Calculated properties

Crystal & Space group & System & Theory & Result \\
\hline
ordered Mg$_{0.75}$Zn$_{0.25}$O & P3m1 & (0001) plane strained biaxially by +0.75% & LDA & energy relative to the unstrained cell 0.950 meV/atom; mean in-plane stress, positive in tension 1.723 GPa \\
InGa2BSb4 & Pm & +3% biaxial strain in the (001) plane, other dimensions held & GGA-PBEsol & energy relative to the unstrained cell 18.20 meV/atom; mean in-plane stress, positive in tension 3.359 GPa \\
ordered GaP$_{0.75}$As$_{0.25}$ & P3m1 & (11$\bar{2}$0) plane strained biaxially by +1% & PET-MAD-S 1.6 (machine-learned potential) & energy relative to the unstrained cell 2.156 meV/atom; mean in-plane stress, positive in tension 1.630 GPa \\
Cs$_{2}$SrPb$_{2}$Se$_{4}$ & C2/m & (001) plane strained biaxially by -1% & r2SCAN+rVV10 & energy relative to the unstrained cell 1.005 meV/atom; mean in-plane stress, positive in tension -0.455 GPa \\
2H-SnS$_{2}$ & P$\bar{3}$m1 & uniaxial strain ∥ [11$\bar{2}$0]: +1.6% & r2SCAN+D3(BJ) & energy relative to the unstrained cell 2.127 meV/atom; uniaxial stress, positive in tension 1.863 GPa \\
InAl$_{2}$N$_{3}$ & P3m1 & (10$\bar{1}$0) plane strained biaxially by +2.25% & r²SCAN & energy relative to the unstrained cell 13.47 meV/atom; mean in-plane stress, positive in tension 7.791 GPa \\
SrCaZn$_{2}$Cl$_{8}$ & I$\bar{4}$ & +5.4% [001]/[110] shear strain & GGA-PBEsol & energy relative to the unstrained cell 2.777 meV/atom; shear stress 0.689 GPa \\
ordered Mg$_{0.5}$Zn$_{0.5}$O & P$\bar{6}$m2 & uniaxial strain ∥ [1$\bar{1}$00]: +2.4% & rigid-ion Morse (force field) & energy relative to the unstrained cell 1.249 meV/atom; uniaxial stress, positive in tension 1.620 GPa \\